Computed values

* ferroelectric orthorhombic hafnium oxide, substitutional Si on the Hf site adjacent to substitutional Ti on the Hf site, charge +1, spin 1/2, about C1 symmetry, nucleus: Hf with 7 O at 2.00 to 2.58 Å, 2.58 Å from the atom with the most spin: r²SCAN on HSE06 geometries (remark: a lower, rearranged state exists; the electron may be partly the host's own; the isotropic part lacks core polarization) ¹⁷⁷Hf Fermi contact hyperfine interaction -6.75 MHz, ¹⁷⁷Hf dipolar HFC A_dip (A∥ = A_iso + 2A_dip) 0.30 MHz